CHGNet 0.3.0 (machine-learned potential) predicts that L12 Pt₃Mn [#221] (with the lattice vectors of Pt₃Zn) has a GH of 22.40 GPa, an E_Hill of 64.03 GPa, a C11 of 168.7 GPa, a C12 of 141.8 GPa, a C44 of 31.59 GPa and a Poisson's ratio (Voigt–Reuss–Hill average) of 0.429. rev-vdW-DF2 gives rhombohedral GaAlNSb [#160] a mean density of states in a window of roughly ±0.2 eV centred on EF of 0.211 states/eV per atom and an average band velocity magnitude at EF of 10.44 10⁵ m/s. GGA-PBEsol gives HfMo3N4 [P-3m1] (+2.25% shear strain between [1-100] and [0001]) a mean density of states in a window of roughly ±0.2 eV centred on EF of 0.363 states/eV per atom, a strain energy of 4.362 meV/atom and a shear stress of 6.098 GPa. r²SCAN gives a sheet of caesium fluoride (with the lattice vectors of TlF) a VBM depth below vacuum of 4.33 eV. GGA-PBEsol gives orthorhombic CoAg₂Cu [#25] ((001) plane strained biaxially by +3%, remaining dimensions unchanged) a mean density of states in a window of roughly ±0.2 eV centred on EF of 1.036 states/eV per atom, a spin polarisation near the Fermi level of -71.58 %, a largest single-site spin moment (m_max) of 1.700 μB and a mean in-plane stress (negative in compression) of 8.234 GPa. GGA-PBE gives orthorhombic CoFe [#65] a net spin moment of 2.17 μ_B/atom. When CoFe (CsCl type (B2), Pm-3m) is measured, the saturation moment per atom is 2.35 μB (atomically ordered). GGA-PBE gives orthorhombic TiTaSiGe [#25] ((010) biaxial strain, ε = +0.8%) a mean density of states in a window of roughly ±0.2 eV centred on EF of 0.492 states/eV per atom. LDA predicts that orthorhombic SrCu₂O₃ [#65] (external pressure of 4.5 GPa) has a mean density of states in a window of roughly ±0.2 eV centred on EF of 0.306 states/eV per atom. GGA-PBEsol predicts that CaAl2Ge2 [P-3m1] (on the lattice of CaAl2Si2) has a mean density of states in a window of roughly ±0.2 eV centred on EF of 0.121 states/eV per atom, a polarization-averaged intraband plasma energy of 2.089 eV, a direction-averaged resistivity scaling figure of merit (ρ0λ) of 61.56 10⁻¹⁶ Ω m², a ρλ perpendicular to the c-axis of 52.98 10⁻¹⁶ Ω m² and a ρλ product along [001] of 91.05 10⁻¹⁶ Ω m². GFN1-xTB (tight binding) predicts that orthorhombic ZrTi₃O₈ [#21] ((010) biaxial strain, ε = +0.8%) (remark: doubtful) has a hole eff. mass (directional harmonic avg.) of 3.276 m0. GGA-PBE predicts that rhombohedral Sm₂Fe₅Ni₁₂ [#166] has a unit-cell edge length a of 8.368 angstrom and a unit-cell edge length c of 12.19 angstrom. HSE predicts that Ba2Mn3As2O2 [I-4m2] (-2% uniaxial strain along [110]) has a largest single-site spin moment (m_max) of 3.941 μB. PET-OMat-S (machine-learned potential) predicts that cubic trichromium silicide [#225] has a longitudinal wave velocity of the polycrystalline aggregate of 6.562 km/s, a S-wave velocity of the polycrystalline material of 3.728 km/s and an elastic-constant Debye temperature TD of 542.2 K. Experimentally, Cr3Si (Pm-3n) has a Debye temperature of 439 K (film, Bloch-Grüneisen fit with parallel resistor, resistivity fit). GFN1-xTB (tight binding) gives trigonal InGaN₂ [#156] ((0001) plane strained biaxially by +2%, remaining dimensions unchanged) a strain energy of 6.980 meV/atom and a mean in-plane stress (negative in compression) of 3.600 GPa. GGA-PBE predicts that monoclinic SnGe₃HfSiN₈ [#6] (remark: doubtful) has a hole eff. mass (directional harmonic avg.) of 1.625 m0. CHGNet 0.3.0 (machine-learned potential) gives half-Heusler ScNiBi [#216] a longitudinal wave velocity of the polycrystalline aggregate of 3.576 km/s, a S-wave velocity of the polycrystalline material of 1.261 km/s and an elastic-constant Debye temperature TD of 155.9 K.